Calculated properties

* LaRhPdSn$_2$(010) [P2$_1$/m]: r²SCAN work function Φ 4.0 eV
* SmNiBC(111) [P4/nmm], spin-restricted: r²SCAN work function Φ 3.7 eV